Simulation summary

r2SCAN meta-GGA run on TiMoGeC3 in P3m1 (remark: without LO-TO splitting) finished: highest zone-center phonon frequency = 766 cm-1
DFT (PBEsol) run on Pb7SnSe8 in Fm-3m finished: formation energy = -0.53 eV/atom
PBEsol+D3 run on Cs3SO4H in P-43m finished: lowest optical phonon at the zone centre (negative if imaginary) = -37.33 cm⁻¹
PET-MAD-S 1.6 (machine-learned potential) run on HfTiNb8 in Cmmm finished: bulk modulus = 112 GPa